Simulation summary

* gamma-GaSe [R3m], Mo substituting for Ga (site 2 of 2), 1 in 14: r2SCAN+D3(BJ) substitutional energy 3.1 eV